Within r2SCAN+rVV10, a shorted FeCAP made of (001)-oriented Pca21 HfO2 and W(110) electrodes (8 cation planes thick, bcc W strained to fit the film, abrupt single-domain model, polarization counted from cubic fluorite, with 1/2 O added for each outermost cation at its top interface, polarized toward the top interface) (remark: not checked against measurements; includes any change in the interface's reconstruction) is found to have an oxidation energy of the stoichiometric interface (relative to O2 at 0 K, uncorrected) of -4.30 eV per O added. Within LAK on r2SCAN geometries, Si-doped AlP (F-43m, 3.8×10²⁰ cm⁻³, 1.56% of Al sites substituted) (periodic array of neutral dopants, at the undoped r2SCAN lattice, no spin-orbit coupling) (remark: not checked against measurements) is found to have a relative band velocity at EF (doped/undoped, with the dopant-array band-folding correction) of 0.96, a Fermi-surface spectral weight of the unfolded band of 92 %, a fraction of the band's weight on silicon at the Fermi surface of 4.7 % and a site-projected band weight at the Fermi surface (replaced atom, before doping) of 0.9 %. polar orthorhombic (Pca21) Hf0.5Zr0.5O2 with Be on 3.12% of the cation sites and compensating vacancies on 1.56% of the O sites ((111) film at -2% biaxial strain, one quasi-random Zr16Hf15BeO63 cell, uniform polarization reversal with oxygen crossing the cation planes, through Pbcm) was studied in DFT (r2SCAN) (remark: not checked against measurements), where its polarization switching barrier equals 134.9 meV per formula unit, its energy of the polarization-reversed state with respect to the starting state, for a fixed dopant arrangement equals 5.2 meV per formula unit and its c-axis spontaneous polarization, half the polarization change on switching equals 64.4 μC cm⁻². Within DFT (r2SCAN), an extra Cl atom in amorphous Ta50Si20N30 (in one cell, at the highest saddle of the easiest endless path, with nearby atoms Si 2.26, Ta 2.39, Ta 2.45, Si 2.46, Ta 2.47, Ta 2.65 Å away) (remark: a learned potential made the glass; no mode is imaginary here, as the unstable one also moves the host) is found to have a lowest of the three normal-mode frequencies of chlorine in a rigid host of 200 cm⁻¹, a frequency of the second-lowest of the three chlorine vibrational modes with the host held fixed of 280 cm⁻¹ and a Cl vib. freq. (highest of 3, fixed host) of 359 cm⁻¹. solid Ru(thd)3 (molecular crystal, space group C2/c, 4 formula units per primitive cell, hypothetical packing copied from the Sc analogue, an ordered model of a disordered crystal) was studied in rev-vdW-DF2, where its density ρ equals 1.201 g/cm³ and its unique-axis cell parameter equals 17.333 Å. The reaction O-SbI2* + H2O → O-SbI(OH)* + HI (co-reactant's ligand exchange; following O-H* + SbI3 → O-SbI2* + HI; the grafted Sb is bonded to one O of the surface) on SiO2(101) surface (α-cristobalite) bearing 4.9 OH/nm² as single silanols (1.63 nm² cell) was studied in rev-vdW-DF2//r2SCAN+rVV10 (remark: not checked against measurements), where its pre-reaction adsorption energy, negative when bound equals -0.69 eV, its reaction energy with both reactants and products at infinite separation equals 0.61 eV, its reaction energy from separated reactants to adsorbed products, before desorption equals 0.33 eV and its E_des of the gaseous product equals 0.28 eV. Al on Si's site next to Al on Si's site in β-Si3N4 in P63/m (charge -1, spin 1/2, about Cs symmetry, nucleus: N with 3 Si at 1.74 to 1.75 Å, 2.84 Å from the atom with the most spin, mean of 2 alike) was studied in PBEsol on HSE06 geometries, where its isotropic ¹⁴N hfcc equals 4.24 MHz, its ¹⁴N anisotropic hyperfine constant b (A∥ = a + 2b) equals 5.27 MHz, its CQ(¹⁴N) equals -1.32 MHz and its site spin magnetisation (Voronoi-cell integration) equals 0.099 electrons. Within PBEsol at r2SCAN's lattice, a pair made of a nitrogen-for-oxygen substitution and an yttrium vacancy in cubic yttrium oxide in No. 206 (charge +4, C1 symmetry, local vibrational mode: the highest of 6, mainly a stretch of O-N) (remark: its lab check passed, but had no case like this) is found to have a wave number within the harmonic approximation of 1437 cm⁻¹. An unsupported (110) film with a thickness of 1.3 nm, made of scandium trialuminide in No. 221 (9 atomic layers, both faces Al-terminated, with 4.2 O atoms/nm² adsorbed in an ordered layer on the top face, 300 K, current along [1-10]) was studied in DFT (r2SCAN) (remark: not checked against measurements), where its Sharvin conductance per unit width with EF shifted by -0.2 eV equals 5.26 G₀/nm, its Sharvin conductance per unit width with EF shifted by -0.1 eV equals 5.94 G₀/nm, its Sharvin conductance per unit width with EF shifted by +0.1 eV equals 5.36 G₀/nm and its Sharvin conductance per unit width with EF shifted by +0.2 eV equals 4.82 G₀/nm. Mg on Ge's site in alpha-quartz GeO2 in P3121 (net spin 4 μB at charge +2 and 3 μB at charge +1, in a metastable form at charge +1) was studied in HISS (remark: it has rearranged away from the named sites; the same atoms are lower as another defect; the spin is unsure; such values missed their lab check), where its vertical emission energy for radiative electron capture at charge state +2 equals 3.97 eV, its E_abs for electron photoemission to the conduction band from q = +1 (vertical) equals 6.70 eV, its vertical luminescence energy for valence-band hole capture, initial defect charge +1 equals 0.22 eV and its optical ionization energy (vertical) for hole detrapping from charge +2 equals 2.94 eV. the reaction Cu(C2H5)* + H* → Cu* + C2H6* on Al/Cu-terminated η2-CuAl(001) (axes b < c < a) was studied in optB88-vdW//rev-vdW-DF2 (remark: this method puts whole depositions too far uphill), where its energy change of the surface reaction, each species adsorbed on its own equals 0.12 eV. A pair made of the hydrogen interstitial and the hydrogen interstitial in 3C-silicon carbide in No. 216 (3C polytype, charge 0, Cs symmetry, local vibrational mode: the 2nd highest of 5, mainly a stretch of Si-H) was studied in PBEsol at r2SCAN's lattice, where its wave number within the harmonic approximation equals 2127 cm⁻¹. Within r2SCAN ΔSCF, an O atom (neighbours In at 2.04 Å (which has 6 O), In at 2.05 Å (5 O), In at 2.11 Å (5 O)) in amorphous In-Zn oxide (In:Zn = 2:1) (defect-free, quenched sample 8) (remark: not checked against measurements; a learned potential made the glass) is found to have an O 1s chemical shift in binding energy, referenced to the average of all O sites in the defect-free film of -0.35 eV. aniline adsorbed on amorphous Ta2O5 with 4.7 OH per nm² (coverage 0.79 per nm², intact) was studied in r2SCAN+rVV10 (remark: one small patch, and a learned potential made the glass; the surface is metastable, as it has a lower form), where its d_min(N_ads-Ta_surf) equals 2.44 Å, its largest-magnitude change in C-N bond length on adsorption (signed) equals 0.040 Å and its largest-magnitude change in N-H bond length on adsorption (signed) equals 0.011 Å. Within r2SCAN with a full core hole, an O atom (neighbours Ga at 1.89 Å (which has 5 O), Ga at 1.91 Å (5 O), In at 2.11 Å (5 O)) in amorphous In-Ga oxide (In:Ga = 1:2) (defect-free, quenched sample 5, 1 eV broadening, energy scale calibrated to ZnO's measured peak) (remark: not checked against measurements; a learned potential made the glass) is found to have an O K-edge σ_abs at peak 1 of 2 of 0.96 Mb and an absolute height of the 2nd of 2 peaks in the oxygen K-edge absorption spectrum of 0.86 Mb. An O atom (neighbours Ga at 1.84 Å (which has 4 O), Ga at 1.84 Å (3 O), Ga at 1.95 Å (6 O); 2.94 Å from the defect) at an O vacancy with one H 3.7 Å away (charge 0; as H on metal; the missing O was bonded to 3 Ga; the metals nearest to the vacant site are Ga at 1.5 Å, Zn at 2.1 Å, Ga at 2.6 Å, Ga at 3.1 Å and In at 4.0 Å) in non-crystalline In–Ga–Zn oxide with [In]:[Ga]:[Zn] = 1:4:1 was studied in HSE06 on r2SCAN geometries (remark: a learned potential made the glass; this form is never the stable one in HSE06), where its integrated s spin density within the atom's PAW sphere equals 0.006 electrons and its p spin population ρp inside the atom's PAW sphere equals 0.068 electrons. Within DD-PBE0 on HSE06 geometries, Cu on Zn's site next to Si on Zn's site in wurtzite ZnO in P63mc (charge +2, spin 1/2, about C1 symmetry, nucleus: O with 1 Cu at 1.89 Å and 3 Zn at 1.96 to 2.01 Å, 1.89 Å from the atom with the most spin) is found to have an isotropic ¹⁷O HFCC of -38.3 MHz, an anisotropic ¹⁷O hyperfine coupling constant b (A∥ = a + 2b) of -17.8 MHz, an e²qQ/h for ¹⁷O of -2.18 MHz and a site spin magnetisation (Voronoi-cell integration) of 0.100 electrons. An ordered monolayer of the phosphonic acid C11H23O3P (R-PO(OH)2 → RPO3H* + ½ H2, R = undec-10-enyl) on bare Ir(111) (4.49 molecules per nm², 2 per cell) was studied in optB88-vdW on rev-vdW-DF2 geometries (remark: not checked against measurements; a thicker slab probably binds a little more strongly), where its reaction energy per molecule relative to the uncoated surface and gas-phase molecules (negative = favorable) equals -2.50 eV. Within r2SCAN+rVV10, the band of the Si-O stretch of OH bonded to Si (mixed with the bend of OH bonded to Si; motion of the slab's own bonds; the higher in wavenumber of 2 such; 3 modes per cell) on Si0.5Ge0.5(100) with each dimer bearing OH at its Si end and H at its Ge end, on alternating sides from dimer to dimer along the row (1.2 nm² cell) (remark: one random arrangement of the alloy) is found to have an intensity-weighted band centre (harmonic) of 886 cm⁻¹. a-La2O3/a-SiO2 interface with a nearby oxygen vacancy (5.8 Å into the amorphous SiO2 from interface 2, at a site bonded to 2 Si) was studied in hybrid DFT (HSE06) (remark: one site in one model; a metastable level; this method missed its lab check; includes rebonding), where its E − EV of amorphous La2O3 for the vertical +1 → 0 transition equals 4.60 eV, its lattice relaxation energy following the vertical +1 → 0 transition equals 3.29 eV and its mass-weighted displacement ΔQ between charge states +1 and 0 equals 19.6 amu^½ Å. Si3Ge (P-4m2) doped with antimony to 1.9×10²⁰ cm⁻³ (1.56% of the germanium sites) (ordered alloy, periodic array of neutral dopants, at the undoped r2SCAN lattice, no spin-orbit coupling) was studied in LAK on r2SCAN geometries (remark: not checked against measurements), where its Fermi energy referenced to the CBM (RBA, dopant-free host, same electron density) equals 0.202 eV and its density of states at EF with the host bands unperturbed and EF shifted to give the same electron concentration equals 2.4e+21 per eV per cm³. Within r2SCAN+rVV10, a single Sn adatom on monolayer 1T-SnS2 (unreacted with the surface) (remark: this method missed its lab check) is found to have an Eb = E_slab + E_atom − E_slab+atom of 2.32 eV. A surface Al atom (bonded to 3 O, and to Cl of the adsorbate; 0.4 Å above the adsorbate-free surface's top heavy atom) beside reacted WOCl4 (split into Cl2OW (on Al and O) and 2 × Cl (on Al)) on pristine (0001) facet of α-phase Al2O3 (coverage 0.73 per nm²) was studied in r2SCAN ΔSCF on r2SCAN+rVV10 geometries (remark: its lab check passed, but had no case like this; other products may be lower), where its Al 2p3/2 core-level shift with respect to the substrate line equals 0.38 eV, its Al 2p3/2 core-level shift excluding final-state screening, relative to the same line of the substrate equals 0.17 eV and its final-state contribution to the Al 2p3/2 core-level shift relative to the substrate peak equals 0.21 eV. Within HSE06-D3(BJ)//r2SCAN+rVV10 with a ωB97M-V cluster correction, the etch step (*Si)3Si(OCH3) + HF(g) → (*Si)2SiF(OCH3) + *SiH (HF breaking the Si-Si back bond) on Si(111), with one H on each top Si atom (1.15 nm² cell) (remark: r2SCAN+rVV10 missed its lab check on barriers) is found to have a barrier height ΔE‡ above the adsorbed pre-reaction complex of 2.14 eV, a transition-state energy minus the sum of the isolated reactant energies of 1.75 eV and a reverse barrier of 2.32 eV. Within LAK on r2SCAN geometries, an O atom (bonded to 1 Ga and 2 Zn; 3.53 Å from the defect) at an O vacancy (charge +2; the missing O was bonded to 4 Zn; nearest metals Zn at 2.2 Å, Zn at 2.6 Å, Zn at 2.8 Å, Ga at 3.1 Å and Zn at 3.3 Å) in amorphous gallium zinc oxide with an atomic Ga:Zn ratio of 1:2 (remark: such values missed their lab check; a learned potential made the glass; includes a lasting rearrangement of the glass) is found to have a ¹⁷O quadrupole coupling constant (C_Q) of 4.23 MHz. Within r2SCAN with HSE06 band edges, Sc on Ti's site in anatase TiO2 in I41/amd (remark: a further charge may be stable; this method missed its lab check) is found to have a highest stable defect charge state of 1 e. Within r2SCAN+rVV10, the band of the antisymmetric Si-C stretch of CH3 bonded to Si (mixed with the rock of CH3 bonded to Si; 2 modes per cell) at the reacting site after the step O-H* + SiMe3(NMe2) → O-SiMe3* + HNMe2 on a-HfO2 with 6.7 surface OH sites per nm² (1.2 nm² cell) (remark: such values missed their lab check in r2SCAN+rVV10; one small patch, and a learned potential made the glass; the product may have lower forms) is found to have an intensity-weighted band centre (harmonic) of 677 cm⁻¹ and a harmonic wavenumber with deuterium substituted for hydrogen of 553 cm⁻¹. An In atom (with a share of the trapped electrons; neighbours O at 2.05, 2.16, 2.20, 2.31 and 2.42 Å; nearest metal Zn at 2.98 Å; 2.14 Å from the defect) at an O vacancy with one H 3.4 Å away (charge -1; as H on metal; the missing O was bonded to 1 In, 1 Ga and 2 Zn; the metals nearest to the vacant site are In at 1.4 Å, In at 2.1 Å, In at 2.1 Å, Zn at 3.0 Å and Ga at 3.4 Å) in non-crystalline In–Ga–Zn oxide with [In]:[Ga]:[Zn] = 4:2:3 was studied in HSE06 on r2SCAN geometries (remark: such values missed their lab check, which had only other elements; a learned potential made the glass; metals trap two of the electrons, and in HSE06 such forms are almost never as stable as charge +1), where its ¹¹⁵In NMR quadrupolar coupling parameter C_Q equals -227 MHz and its η (EFG) equals 0.34. Within rev-vdW-DF2, SiH3SiH2SiH2 adsorbed on Ni-terminated δ-Ni2Si(100) (axes b < a < c) precovered with 22.9 Ni per nm² (1.05 nm² cell) (remark: this method missed its lab check on clean surfaces; an adsorbate has partly split) is found to have a shift in adsorption energy vs. the clean surface (positive if weaker) of 0.93 eV. Within RPBE ΔSCF on r2SCAN+rVV10 geometries, a surface Co atom (bonded to H and 9 Co, and to C of the adsorbate; level with the adsorbate-free surface's top heavy atom) beside intact adsorbed CoCp2 on clean Co(0001) (coverage 1.19 per nm²) (remark: its lab check passed, but had no case like this; partly dissociated, with a bond stretched by over 18%; at best metastable, as a reacted form is lower; about the mean of a spin-split line) is found to have a Co 2p3/2 core-level shift with respect to the substrate line of -0.12 eV. Within optB88-vdW//rev-vdW-DF2, Ru(chd)(CO)3 adsorbed on Ru(10-15) precovered with 5.9 CO per nm² (1.69 nm² cell, chd: 1,3-cyclohexadiene) (remark: the same calculation in rev-vdW-DF2 missed its lab check on clean surfaces; an adsorbed state may be short-lived; it may split as it lands; it binds differently on the clean surface) is found to have a shift in adsorption energy vs. the clean surface (positive if weaker) of 0.51 eV. Within optB88-vdW//rev-vdW-DF2, CH3 adsorbed on Al-terminated θ-CuAl2(001) precovered with 1.1 iPr-amd per nm² (1.83 nm² cell, iPr-amd: N,N'-diisopropylacetamidinate) (remark: the same calculation in rev-vdW-DF2 missed its lab check on clean surfaces) is found to have an adsorption energy E_ads (negative = bound) of -2.38 eV.